DFT results

NbVC (space group P3m1), neutral Nb vacancy (site 1 of 3), 36-atom cell, from the pure elements / SevenNet-l3i5 (machine-learned potential) / defect formation enthalpy ΔHf: 3.5 eV
As5 Ga8 P3 (space group R3m, rhombohedral), neutral As vacancy (V_As) (site 1 of 5), 48-atom supercell, elemental reference states / DFT (LDA) (remark: doubtful: it includes the strain energy of another functional's geometry) / defect formation enthalpy ΔHf: 3.3 eV
Sb5 Ti10 V1 (space group C2, monoclinic), neutral vanadium-on-Sb antisite (next to 10 Ti), 32-atom supercell, elemental reference states / optB88-vdW (remark: doubtful: it includes the strain energy of another functional's geometry) / defect formation enthalpy ΔHf: 1.9 eV
Ca2Zn2SiGe (space group P-6m2), neutral Zn vacancy (next to 3 Si), 24-atom cell, from the pure elements / DFT-r2SCAN / defect formation enthalpy ΔHf: 1.7 eV
C1 Ge2 Si7 (space group R3m, rhombohedral), neutral Si vacancy (V_Si) (site 1 of 7), 30-atom supercell, elemental reference states / r2SCAN-L (remark: doubtful: it includes the strain energy of another functional's geometry) / defect formation enthalpy ΔHf: 2.2 eV
MgCdZn2O4 (space group P-42m), neutral Zn-on-Mg antisite, 32-atom cell, from the pure elements / r2SCAN+D3(BJ) / defect formation enthalpy ΔHf: 2.5 eV
Ag1 Ga2 Sc4 Zn1 (space group R-3m, rhombohedral), neutral Sc-on-Ga antisite (Sc_Ga), 32-atom supercell, elemental reference states / r2SCAN+SOC (remark: doubtful: it includes the strain energy of another functional's geometry) / defect formation enthalpy ΔHf: 2.5 eV
SrCa2Mg9 (space group R-3m), neutral Mg vacancy (site 3 of 3), 48-atom cell, from the pure elements / DFT-r2SCAN / defect formation enthalpy ΔHf: 1.0 eV
Cd8 S1 Se2 Te5 (space group Pmm2, orthorhombic), neutral Se-on-Te antisite (Se_Te) (site 1 of 3), 32-atom supercell, elemental reference states / DFT-HSE06 (remark: doubtful: it includes the strain energy of another functional's geometry) / defect formation enthalpy ΔHf: -0.4 eV
La2H5 (space group I41/amd), neutral H interstitial, 28-atom cell, H-rich / mBEEF (remark: doubtful: it includes the strain energy of another functional's geometry) / defect formation enthalpy ΔHf: -0.3 eV
Ag1 Ga2 Sc2 (space group P4/mbm, tetragonal), neutral Sc vacancy (V_Sc), 30-atom supercell, elemental reference states / MS0 (remark: doubtful: it includes the strain energy of another functional's geometry) / defect formation enthalpy ΔHf: 3.3 eV
Ir2 Nb1 Ru1 (space group P4/mmm, tetragonal), neutral Nb-on-Ru antisite (Nb_Ru), 32-atom supercell, elemental reference states / r2SCAN+D3(BJ)+SOC / defect formation enthalpy ΔHf: 0.2 eV
Co1 In3 Y8 (space group P63mc, hexagonal), neutral Co-on-In antisite (Co_In), 24-atom supercell, elemental reference states / DFT-r2SCAN / defect formation enthalpy ΔHf: 2.3 eV
Ba3 In2 O5 Se1 (space group P4/mmm, tetragonal), neutral native Ba interstitial (Ba_i), 33-atom supercell, elemental reference states / DFT-r2SCAN / defect formation enthalpy ΔHf: 4.3 eV
CaInCl3 (space group Cmcm), neutral H interstitial, 30-atom cell, from the pure elements / DFT (LDA) (remark: doubtful: it includes the strain energy of another functional's geometry) / defect formation enthalpy ΔHf: 1.3 eV
In1 Ni6 V1 (space group P4/mmm, tetragonal), neutral In-on-Ni antisite (In_Ni) (next to 8 Ni and 4 V), 32-atom supercell, elemental reference states / PET-OMat-S (machine-learned potential) / defect formation enthalpy ΔHf: 1.3 eV
Ta4CN (space group C2/m), neutral N-on-C antisite, 36-atom cell, from the pure elements / r2SCAN+SOC (remark: doubtful: it includes the strain energy of another functional's geometry) / defect formation enthalpy ΔHf: -0.4 eV
C4 Ge3 Si1 (space group P-6m2, hexagonal), neutral native Ge interstitial (Ge_i), 32-atom supercell, elemental reference states / PBEsol+D3 (remark: doubtful: it includes the strain energy of another functional's geometry) / defect formation enthalpy ΔHf: -0.2 eV
N2 Sc1 Y1 (space group R-3m, rhombohedral), neutral N vacancy (V_N), 28-atom supercell, elemental reference states / DFT (LDA) (remark: doubtful: it includes the strain energy of another functional's geometry) / defect formation enthalpy ΔHf: 4.1 eV
Sr2Mg3GaSn4 (space group P-4m2), neutral Sr-on-Mg antisite (5-fold site), 30-atom cell, from the pure elements / DFT (LDA) (remark: doubtful: it includes the strain energy of another functional's geometry) / defect formation enthalpy ΔHf: 0.2 eV
Al2 Ga1 In3 P6 (space group Pm, monoclinic), neutral P-on-Al antisite (P_Al) (site 1 of 2), 24-atom supercell, elemental reference states / DFT (LDA) (remark: doubtful: it includes the strain energy of another functional's geometry) / defect formation enthalpy ΔHf: 2.9 eV
Al1 Nb6 Pt1 (space group Pm-3, cubic), neutral Nb-on-Al antisite (Nb_Al), 32-atom supercell, elemental reference states / DFT-HSE06 (remark: doubtful: it includes the strain energy of another functional's geometry) / defect formation enthalpy ΔHf: 0.5 eV
Ca2 Mg1 Zn3 (space group R-3m, rhombohedral), neutral native Ca interstitial (Ca_i), 24-atom supercell, elemental reference states / DFT-r2SCAN / defect formation enthalpy ΔHf: 1.8 eV
Ba1 H1 I1 S1 (space group P63mc, hexagonal), neutral S vacancy (V_S), 32-atom supercell, elemental reference states / SevenNet-0 (machine-learned potential) / defect formation enthalpy ΔHf: 2.1 eV
ScZrSi (space group P4/nmm), neutral Zr vacancy, 24-atom cell, from the pure elements / DFT-PBEsol / defect formation enthalpy ΔHf: 1.7 eV
Ni4 O5 Zn1 (space group C2/m, monoclinic), neutral O vacancy (V_O) (next to 4 Ni and 2 Zn), 30-atom supercell, elemental reference states / r2SCAN+rVV10 (remark: not the ground state; doubtful: it includes the strain energy of another functional's geometry) / defect formation enthalpy ΔHf: 4.5 eV
Ge1 O8 Sr1 V2 (space group P-3, trigonal), neutral vanadium vacancy (Vac_V), 36-atom supercell, elemental reference states / DFT-PBEsol / defect formation enthalpy ΔHf: 11.3 eV
As1 Ga3 P2 (space group P3m1, trigonal), neutral native Ga interstitial (Ga_i), 48-atom supercell, elemental reference states / MS0 (remark: doubtful: it includes the strain energy of another functional's geometry) / defect formation enthalpy ΔHf: 3.1 eV
Hf3 Pd4 (space group R-3, rhombohedral), neutral O interstitial defect (O_i), 28-atom supercell, Hf-rich conditions / DFT-HSE06 (remark: doubtful: it includes the strain energy of another functional's geometry) / defect formation enthalpy ΔHf: -3.0 eV
Ge1 O8 Si2 Sn1 (space group P2/m, monoclinic), neutral O vacancy (V_O) (next to 2 Si), 48-atom supercell, elemental reference states / DFT-PBEsol / defect formation enthalpy ΔHf: 4.0 eV
Ag1 Ca2 Ga3 Pt4 (space group P-4m2, tetragonal), neutral Pt vacancy (V_Pt) (site 3 of 3), 40-atom supercell, elemental reference states / PET-OMat-S (machine-learned potential) / defect formation enthalpy ΔHf: 1.2 eV
Sn2Ge3SiN8 (space group R3m), neutral Sn-on-Ge antisite, 28-atom cell, from the pure elements / r2SCAN+D3(BJ) (remark: doubtful: it includes the strain energy of another functional's geometry) / defect formation enthalpy ΔHf: 0.7 eV